DFT results

r2SCAN predicts that MoRu2 (I4/mmm) has a density of states within about 0.2 eV of the Fermi level of 1.231 states/eV per atom, a mean Fermi velocity of 4.412 10⁵ m/s, a Drude plasma energy (mean over directions) of 7.755 eV, a Drude plasma energy (in the basal plane) of 8.172 eV, a Drude plasma energy (along c) of 6.843 eV and a resistivity times mean free path, ρλ (mean over directions) of 4.495 10⁻¹⁶ Ω m². PET-OMAD-S (machine-learned potential) gives Rb<sub>4</sub>ICl<sub>3</sub> (Pm-3m) a volume of 39.2 Å³ per atom. revPBE predicts that CuPt-type PtAg has an energy of formation of -0.04 eV per atom. r2SCAN+D4 predicts that AlB<sub>2</sub>P<sub>2</sub>As (I-4m2) (+1.5% uniaxial strain along [001]) has a calculated smallest direct gap of 0.995 eV. PBEsol predicts that ScGaAl<sub>2</sub>N<sub>4</sub> (P-42m) (+3.6% biaxial strain in the (001) plane) has a calculated band gap of 2.72 eV. PBEsol predicts that MgZnSe<sub>2</sub> (P3m1) has a hole mass (harmonic mean over directions) of 0.334 m_e, a shear modulus (Hill average) of 19.15 GPa, a Young's modulus (Hill average) of 51.48 GPa, an elastic constant C11 of 82.49 GPa and an elastic constant C12 of 43.39 GPa. PBEsol gives Sc<sub>2</sub>InYN<sub>4</sub> (Cmmm) a lowest optical phonon at the zone centre (negative if imaginary) of 119.3 cm⁻¹. PBEsol gives rock-salt ZrC (Fm-3m) a lattice constant a of 4.672 Å, a density of 6.725 g/cm³ and a mean distance to the nearest neighbour of 2.336 Å. When it is measured, a = 4.689 Å (NaCl type) and the density is 6.63 g/cm³ (298 K).